DFT results

According to DFT (PBEsol), Al₇Zn₂ [P-31m] has a volume per atom of 15.8 A^3/atom.
At the DFT (PBEsol) level, Cr₂CO [Cmcm] (remark: doubtful: the cells may be in different spin or electronic states, so their differences needn't come from the stated change) shows a volume per atom of 8.7 A^3/atom.
At the DFT (r2SCAN) level, Ca2ZrO4 [Pbam] shows a volume per atom of 13.2 A^3/atom.
At the DFT (r2SCAN) level, Sc₆As₄SeS [C2] shows a volume per atom of 20.1 A^3/atom.